DFT results

L12 NbRu3 (Pm-3m), DFT-r2SCAN optimised crystal structure / r²SCAN+SOC / vF (Fermi-surface average) 6.32 ×10⁵ m/s